Computed values

formula & space group & functional & result \\
\hline
Fe$_2$Ni$_6$Pd & C2/m & SevenNet-0 (machine-learned potential) & isotropic shear modulus μ (Hill approximation) 54.39 GPa; VRH Young's modulus 148.4 GPa; ν$_{VRH}$ 0.364; polycrystalline longitudinal elastic wave velocity v$_l$ 5.272 km/s; aggregate shear-wave velocity V$_S$ 2.435 km/s; Debye temperature from elastic constants 362.1 K \\
SnTa$_5$ & Cmmm & GGA-PBEsol & D(E) averaged from about 0.2 eV below to about 0.2 eV above E$_F$ 0.720 states/eV per atom \\